{"compound": "ordered Sc0.5Al0.5N", "system": "(11-20) film, about 8 Å thick ({110} on the underlying cubic axes), with B for the outermost Al", "method": "DFT (PBEsol)", "mean distance to the nearest neighbour [Å]": 1.867, "height between the outermost atoms [Å]": 6.096, "distance from a replaced site to the nearest atom of the rest of the film [Å]": 1.537}
{"compound": "rock-salt BaS", "space_group": "Fm-3m", "system": "(001) surface, 19.3 Å film", "method": "DFT (PBE)", "mean distance to the nearest neighbour [Å]": 3.163, "distance between the film's outermost nuclei [Å]": 15.96, "shortest distance between two atoms [Å]": 3.132}
{"compound": "Sc2Te3", "space_group": "#166", "system": "sheet, 1 layer", "method": "PBE+D3(BJ)", "mean distance to the nearest neighbour [Å]": 2.864, "height between the outermost atoms [Å]": 6.901, "lattice constant a [Å]": 4.079}
{"compound": "Na2Bi2S3Te", "space_group": "#8", "system": "(010) surface, 6.3 Å film", "method": "DFT (PBE)", "mean distance to the nearest neighbour [Å]": 2.666, "distance between the film's outermost nuclei [Å]": 4.620, "shortest distance between two atoms [Å]": 2.450}
{"compound": "Ga2NP", "space_group": "#31", "system": "(100) surface, 7.0 Å film", "method": "DFT (PBEsol)", "mean distance to the nearest neighbour [Å]": 1.993, "distance between the film's outermost nuclei [Å]": 6.294, "shortest distance between two atoms [Å]": 1.852}
{"compound": "TiVO4", "space_group": "#113", "system": "(100) surface, 6.9 Å film", "method": "DFT (PBE)", "mean distance to the nearest neighbour [Å]": 1.836, "distance between the film's outermost nuclei [Å]": 6.542, "shortest distance between two atoms [Å]": 1.750}
{"compound": "rutile TiO2", "space_group": "#136", "system": "(110) surface, 13.0 Å film", "method": "DFT (PBEsol)", "mean distance to the nearest neighbour [Å]": 1.866, "distance between the film's outermost nuclei [Å]": 12.51, "shortest distance between two atoms [Å]": 1.792}
{"compound": "ordered Hf0.5Zr0.5", "space_group": "#187", "system": "(11-20) surface, 9.5 Å film", "method": "DFT (PBEsol)", "mean distance to the nearest neighbour [Å]": 3.008, "distance between the film's outermost nuclei [Å]": 7.689, "shortest distance between two atoms [Å]": 2.972}
{"compound": "WMo2", "space_group": "P-3m1", "system": "(10-10) surface, 15.3 Å film", "method": "DFT-LDA", "mean distance to the nearest neighbour [Å]": 2.610, "distance between the film's outermost nuclei [Å]": 13.65, "shortest distance between two atoms [Å]": 2.493}
{"compound": "CuPt-ordered In0.5Ga0.5Sb", "system": "(11-20) surface, 4.4 Å film", "method": "DFT-LDA", "mean distance to the nearest neighbour [Å]": 2.625, "distance between the film's outermost nuclei [Å]": 2.990, "shortest distance between two atoms [Å]": 2.574}
{"compound": "hexagonal La2O3", "space_group": "P-3m1", "system": "(0001) surface, 18.5 Å film", "method": "DFT (PBE)", "mean distance to the nearest neighbour [Å]": 2.442, "distance between the film's outermost nuclei [Å]": 16.69, "shortest distance between two atoms [Å]": 2.360}
{"compound": "L12 ScAl3", "space_group": "Pm-3m", "system": "(111) surface, 11.8 Å film", "method": "DFT (PBEsol)", "mean distance to the nearest neighbour [Å]": 2.842, "distance between the film's outermost nuclei [Å]": 9.666, "shortest distance between two atoms [Å]": 2.830}
{"compound": "TiTaWMo", "space_group": "#35", "system": "(010) surface, 6.8 Å film", "method": "DFT-LDA", "mean distance to the nearest neighbour [Å]": 2.668, "distance between the film's outermost nuclei [Å]": 4.619, "shortest distance between two atoms [Å]": 2.641}
{"compound": "PtNiGe2", "space_group": "#11", "system": "(010) surface, 3.6 Å film", "method": "DFT (PBE)", "mean distance to the nearest neighbour [Å]": 2.450, "distance between the film's outermost nuclei [Å]": 2.757, "shortest distance between two atoms [Å]": 2.421}
{"compound": "CoB", "space_group": "#62", "system": "(100) surface, 10.3 Å film", "method": "DFT (PBE)", "mean distance to the nearest neighbour [Å]": 1.935, "distance between the film's outermost nuclei [Å]": 9.240, "shortest distance between two atoms [Å]": 1.801}
{"compound": "CoAg", "space_group": "R-3m", "system": "(11-20) surface, 6.8 Å film", "method": "DFT (PBE)", "mean distance to the nearest neighbour [Å]": 2.505, "distance between the film's outermost nuclei [Å]": 5.741, "shortest distance between two atoms [Å]": 2.266}
{"compound": "Sb4TeS5", "system": "sheet", "method": "DFT-LDA", "mean distance to the nearest neighbour [Å]": 2.573, "height between the outermost atoms [Å]": 5.231, "lattice constant a [Å]": 3.860, "lattice constant b [Å]": 10.38, "mean distance from Te to its 3 nearest neighbours [Å]": 3.060, "mean distance from S to its 3 nearest neighbours [Å]": 2.664}
{"compound": "PtPd3Ni2Si3", "space_group": "Amm2", "system": "(010) surface, 21.2 Å film", "method": "DFT (PBEsol)", "mean distance to the nearest neighbour [Å]": 2.346, "distance between the film's outermost nuclei [Å]": 19.94, "shortest distance between two atoms [Å]": 2.271}
{"compound": "ordered PdGe0.5Si0.5", "space_group": "#31", "system": "(100) surface, 6.9 Å film", "method": "DFT (PBE)", "mean distance to the nearest neighbour [Å]": 2.433, "distance between the film's outermost nuclei [Å]": 5.161, "shortest distance between two atoms [Å]": 2.367}
{"compound": "W2Se3S", "space_group": "Cm", "system": "sheet, 2 layers", "method": "r²SCAN+D3(BJ)", "mean distance to the nearest neighbour [Å]": 2.466, "height between the outermost atoms [Å]": 9.937, "mean spacing of the layers [Å]": 6.519}
{"compound": "Y2GeI2", "space_group": "#166", "system": "sheet, 1 layer", "method": "PBE+D3(BJ)", "mean distance to the nearest neighbour [Å]": 2.981, "height between the outermost atoms [Å]": 7.113, "lattice constant a [Å]": 4.189}
{"compound": "AgCu", "space_group": "#166", "system": "(11-20) surface, 6.9 Å film", "method": "r2SCAN meta-GGA", "mean distance to the nearest neighbour [Å]": 2.590, "distance between the film's outermost nuclei [Å]": 5.634, "shortest distance between two atoms [Å]": 2.457}
{"compound": "NaIn", "space_group": "#221", "system": "(110) surface, 16.1 Å film", "method": "DFT (PBE)", "mean distance to the nearest neighbour [Å]": 3.257, "distance between the film's outermost nuclei [Å]": 15.41, "shortest distance between two atoms [Å]": 3.176}
{"compound": "TaB", "space_group": "#63", "system": "(001) surface, 4.7 Å film", "method": "DFT (PBEsol)", "mean distance to the nearest neighbour [Å]": 2.065, "distance between the film's outermost nuclei [Å]": 2.999, "shortest distance between two atoms [Å]": 1.804}
{"compound": "VNbN2", "space_group": "#156", "system": "(11-20) surface, 6.2 Å film", "method": "DFT (PBE)", "mean distance to the nearest neighbour [Å]": 1.898, "distance between the film's outermost nuclei [Å]": 4.897, "shortest distance between two atoms [Å]": 1.796}
{"compound": "InCl", "system": "(001) film, about 9 Å thick, with Au for the outermost In", "method": "DFT (PBEsol)", "mean distance to the nearest neighbour [Å]": 2.417, "height between the outermost atoms [Å]": 6.121, "distance from a replaced site to the nearest atom of the rest of the film [Å]": 2.378}
{"compound": "cubic Rb2Se", "system": "(110) surface, 17.2 Å film", "method": "r2SCAN meta-GGA", "mean distance to the nearest neighbour [Å]": 3.428, "distance between the film's outermost nuclei [Å]": 14.21, "shortest distance between two atoms [Å]": 3.386}
{"compound": "ordered Ta0.5Nb0.5C", "space_group": "#166", "system": "(11-20) surface, 7.8 Å film", "method": "DFT-LDA", "mean distance to the nearest neighbour [Å]": 2.128, "distance between the film's outermost nuclei [Å]": 6.254, "shortest distance between two atoms [Å]": 2.059}
{"compound": "niccolite (NiAs)", "system": "(11-20) surface, 5.4 Å film", "method": "DFT (PBEsol)", "mean distance to the nearest neighbour [Å]": 2.322, "distance between the film's outermost nuclei [Å]": 3.627, "shortest distance between two atoms [Å]": 2.287}
{"compound": "InAuSb2", "space_group": "#160", "system": "(11-20) surface, 9.0 Å film", "method": "DFT (PBE)", "mean distance to the nearest neighbour [Å]": 2.718, "distance between the film's outermost nuclei [Å]": 8.017, "shortest distance between two atoms [Å]": 2.634}
{"compound": "ZnCl2", "space_group": "I-42d", "system": "(110) surface, 10.3 Å film", "method": "DFT (PBE)", "mean distance to the nearest neighbour [Å]": 2.242, "distance between the film's outermost nuclei [Å]": 9.730, "shortest distance between two atoms [Å]": 2.118}
{"compound": "sinoite (Si2N2O)", "system": "(010) surface, 8.3 Å film", "method": "DFT (PBE)", "mean distance to the nearest neighbour [Å]": 1.654, "distance between the film's outermost nuclei [Å]": 6.996, "shortest distance between two atoms [Å]": 1.612}